Formula	Symmetry	Case	Theory	Remark	Result
(001)-oriented cubic S$_2$Zr surface	Fd-3m	12.9 Å film	r²SCAN+SOC	doubtful: it includes the strain energy of another functional's geometry	surface formation energy 0.55 J m⁻²
2H-WTe2	P63/mmc	Cl substituting for Te, 1 in 16	r²SCAN+rVV10	-	unit cell dimension a 3.509 Å; c lattice constant 14.27 Å; average distance from the dopant site to its 3 nearest neighbors 2.494 Å; relative change in mean atomic volume -1.261 %